Calculated properties

| Crystal | Symmetry | Case | Functional | Remark | Formation energy per atom [eV atom⁻¹] | observed |
|---|---|---|---|---|---|---|
| KTlCa2Br6 | R3, #146 | - | PBEsol | - | -1.9 | - |
| CaBeSe2 | I-42d | - | r2SCAN | - | -1.4 | - |
| WMo2Se6 | P-6m2 | - | rev-vdW-DF2 | - | -0.6 | - |
| Bi2Te3 | C2/m | - | r2SCAN | doubtful: it includes the strain energy of another functional's geometry | -0.3 | Bi2Te3 (R-3m): formation enthalpy -77.4 kJ/mol (298 K) |
| Sc4ZrAg | P4/mmm, #123 | - | mBEEF | doubtful: it includes the strain energy of another functional's geometry | -0.1 | - |
| CrAu8 | I4/mmm | - | MACE-MPA-0 (machine-learned potential) | - | 0.0 | - |
| C6H4BrNO | P21 | - | LDA | doubtful: it includes the strain energy of another functional's geometry | 0.0 | - |
| Co7Al2 | P-3m1, #164 | ferromagnetic | PBEsol | - | -0.2 | - |